Computed values

At the vdW-DF3-opt1 level, W substituting for Na (site 1 of 2) in C14 Laves phase Na2Ba (P63/mmc) (1 in 24) shows an electronic DOS in a window of about ±0.4 eV centered on the Fermi energy of 0.955 states/eV per atom. According to PET-OMat-S (machine-learned potential), Co3Ga2Sn2 (C2/m) has a mean atomic volume of 15.4 Å³/atom. According to hybrid DFT (HSE06), the CaTiN₂ (100) surface (Pmmn, #59) (slab thickness = 3.6 Å) has an ionization potential (IP) of 3.89 eV. According to MACE-MPA-0 (machine-learned potential), S substituting for P (site 4 of 4) in Zr7P4 (P-1) (1 in 16) has a ΔE_sub of 0.25 eV. According to hybrid DFT (HSE06), P replacing Se (site 4 of 4) in 4M-YSeF (1 in every 16 substituted) has a cell spin magnetic moment of 1 Bohr magnetons and a largest local magnetic moment (spin contribution) of 0.562 Bohr magnetons. According to PBEsol+DMFT, FeCu₄Se₂S₂ (Fmm2, #42) has a theoretical bandgap energy of 0.00 eV. At the DFT (r2SCAN) level, Ta substituting for Hf in Hf2NbC3 (P-3m1) (1 in 8) shows an a of 3.228 Å, a lattice constant c of 7.903 Å, a mean dopant–neighbour distance over the 6 closest atoms of 2.258 Å and a relative change in volume per atom of -0.957 %. According to DFT-PBEsol, a neutral Sn vacancy (next to 3 Ge and 1 Sn) in Sn₂SiGe₃ (P1, #1) (24-atom supercell, elemental reference states) has a defect formation enthalpy ΔH_f of 1.93 eV. According to DFT-PBEsol, Sr₂Au₂Sb (P4/mbm, #127) has a mean atomic volume of 26.6 Å³/atom. At the DFT (LDA) level, AcBr₂I (Cmcm, #63) shows a direction-averaged hole mass m_h (harmonic mean) of 0.759 m_e. According to hybrid DFT (HSE06), a neutral Ni vacancy in BaNi2Ga2 (I4/mmm) (25-atom cell) has an electronic DOS in a window of about ±0.4 eV centered on the Fermi energy of 0.507 states/eV per atom. At the hybrid DFT (HSE06) level, the Cs₂MgCl₄ (100) surface (I4/mmm, #139) (slab thickness = 10.1 Å) shows an average nearest-neighbor distance ⟨d_NN⟩ of 2.765 Å, a film thickness t from the outermost nuclear positions of 8.259 Å and a minimum distance between any two atoms of 2.415 Å. At the hybrid DFT (HSE06) level, Co₄FePtNi₁₂ (P1̄, #2) (remark: doubtful: it includes the strain energy of another functional's geometry) shows a heat of formation of -0.14 eV atom⁻¹. At the DFT (r2SCAN) level, In₇Sn₅ (Pmm2, #25) shows an a of 3.438 Å, a cell parameter along the b axis of 10.33 Å and a lattice constant c of 9.058 Å. At the DFT-PBEsol level, Al₅As₄Bi (I4̄, #82) shows a mean atomic volume of 24.4 Å³/atom. According to DFT (r2SCAN), Au₅In (P4/mmm, #123) has an electronic DOS in a window of about ±0.4 eV centered on the Fermi energy of 0.319 states/eV per atom. At the DFT (r2SCAN) level, IrSbTe (P2₁3, #198) shows a mean atomic volume of 22.3 Å³/atom. According to N12, Y₅Pd₄In (P4/mmm, #123) has an electronic DOS in a window of about ±0.2 eV centered on the Fermi energy of 0.618 states/eV per atom. According to hybrid DFT (HSE06), Al₄P₃As (P3m1, #156) has a theoretical bandgap energy of 2.44 eV. In experiments on bulk Co3Si (phase not stated), the band gap is 0 eV (metallic, no gap). At the BEEF-vdW level, the Co₃Si (010) surface (Cmcm, #63) (slab thickness = 11.0 Å) shows a theoretical bandgap energy of 0.00 eV. At the DFT (r2SCAN) level, the (110) surface of SrBiF5 (C2/c) (8.4 Å film) shows an ionization potential (IP) of 7.27 eV. At the DFT (r2SCAN) level, Ni₄CuAuAl₁₀ (C2, #5) shows a heat of formation of -0.30 eV atom⁻¹. According to DFT-PBEsol, Mn₃V₂PtC₂ (Cm, #8) (remark: doubtful: the cell and its end members may not have kept one structure) has a ΔH_mix relative to V₅PtC₂ (Immm) and Mn₅PtC₂ (Immm) of -47.14 meV/atom. At the hybrid DFT (HSE06) level, W₄Mo₄Cr (Fmmm, #69) shows a theoretical bandgap energy of 0.00 eV. According to rVV10, a 2D sheet of CoPtSe₄ (P2/m, #10) (layer count 1) has a heat of formation of -0.13 eV atom⁻¹. At the DFT-PBEsol level, the Pd₅Zn₂Al (100) surface (I4/mmm, #139) (slab thickness = 8.0 Å) (remark: doubtful) shows a work function φ of 4.73 eV. At the hybrid DFT (HSE06) level, a neutral Si-on-Ge antisite in GeSi5 (P2/c) (48-atom cell) shows a theoretical maximum gap around the Fermi energy of 1.104 eV and a theoretical energy gap between occupied and unoccupied states of 1.104 eV. At the HSE06+D3 level, a sheet of WSTe (R3m) (4 layers) shows a theoretical bandgap energy of 0.92 eV. At the DFT (LDA) level, the Ba₂Y₂O₅ (010) surface (C2/m, #12) (slab thickness = 4.3 Å) shows an electron affinity (EA) of 0.47 eV. At the hybrid DFT (HSE06) level, Os3Pd4 (C2/m) shows an electronic DOS in a window of about ±0.4 eV centered on the Fermi energy of 0.725 states/eV per atom. According to TASK, Al substituting for Li in ferroelectric LiTaO3 (R3c) (1 in 8) has a largest local magnetic moment (spin contribution) of 0.304 Bohr magnetons. According to rVV10, a 2D sheet of ZrS₂ (R3̄m, #166) (3 layers thick) has a direction-averaged hole mass m_h (harmonic mean) of 0.278 m_e.